We ran r2SCAN on the PbSn5Te6(010) surface (C2/m, #12) (13.4 Å film) and found that its ionization potential is 4.7 eV. When Pb substituting for Pd in MoSi2-type Ti2Pd (I4/mmm) (1 in 9) is calculated with r2SCAN, the lattice constant a is 3.116 Å, the lattice constant c is 10.10 Å, the mean distance from the doped site to its 8 nearest neighbours is 2.823 Å and the change in volume per atom is 2.574 %. When ZnHg3S2TeSe (Imm2, #44) is calculated with PET-OMAD-S (machine-learned potential), the volume is 27 Å³ per atom. We ran PBEsol on the LaZnNiGe2(100) surface (I-4m2, #119) (8.3 Å film) and found that its density of states within about 0.2 eV of the Fermi level is 0.585 states/eV per atom.